Computed values

r2SCAN+rVV10 gives C2S(001) surface [C2/c, No. 15] (d_slab = 14.9 Å) (remark: doubtful: it includes the strain energy of another functional's geometry) a surface energy σ of 0.93 J m-2.
DFT-HSE06 gives ordered Mg0.2Cd0.4Zn0.4O [I-4m2, No. 119] a calculated maximum gap around the Fermi energy of 1.948 eV and a calculated highest occupied to lowest unoccupied eigenvalue gap of 1.948 eV.
SOGGA predicts that Cu-site Cd (Cd_Cu) in L12 Cu3Pt (1 of 24 replaced) has an average DOS within approximately ±0.4 eV of the Fermi level of 0.435 states/eV per atom.
r2SCAN+rVV10 predicts that Sc-site Mn (Mn_Sc) in Zn4NiSc [Pmma, No. 51] (1 of 4 replaced) has an average DOS within approximately ±0.4 eV of the Fermi level of 0.437 states/eV per atom, a DOS spin polarization near EF of -4.70 %, a net spin magnetization integrated over the cell of 4.025 μ_B and a maximum spin magnetic moment on a single atom of 4.088 μ_B.
DFT-r2SCAN gives B-site Al (Al_B) in MnB2TiO6 [R-3, No. 148] (25% Al doping) a net spin magnetization integrated over the cell of 10 μ_B and a maximum spin magnetic moment on a single atom of 4.380 μ_B.
DFT-r2SCAN gives a neutral Rb vacancy defect (Vac_Rb) (12-fold site) in NiRb3O2 [P4_12_12, No. 92] (24 atoms/cell) a calculated maximum gap around the Fermi energy of 0.586 eV and a calculated highest occupied to lowest unoccupied eigenvalue gap of 0.000 eV.
DFT-HSE06 predicts that GaAgMg2Se4(100) surface [I-42m, No. 121] (d_slab = 6.0 Å) has a nearest-neighbor distance averaged over all atoms of 2.409 Å, a separation of the film's two opposite outermost atomic planes of 6.285 Å and a closest atom–atom distance of 2.313 Å.
DFT-HSE06 predicts that CuIr2Sc3 [Cmmm, No. 65] (remark: doubtful: it includes the strain energy of another functional's geometry) has an enthalpy of formation of -0.92 eV/atom.